When PbCdTeO6 (P-31c) is calculated with HSE06, the calculated band gap is 2.2 eV.